am-InGaZnO4, O atom (bonded to 1 In, 2 Ga and 1 Zn; 3.12 Å from the defect) at an O vacancy holding one H (charge +1; as H on metal; the missing O was bonded to 1 In and 3 Ga; nearest metals Ga at 2.0 Å, Ga at 2.3 Å, Ga at 2.4 Å, In at 2.5 Å and Ga at 3.7 Å) by r2SCAN (remark: such values missed their lab check; a learned potential made the glass) → quadrupole coupling C_Q of ¹⁷O 2.43 MHz, field-gradient asymmetry η 0.28